Calculated properties

Sn5C3Si2 (Cm) / optB86b-vdW (remark: doubtful: it includes the strain energy of another functional's geometry) / ΔEf: 0.62 eV per atom
rhombohedral MgSc2ZrO6 (R3) / LDA / ΔEf: -3.71 eV per atom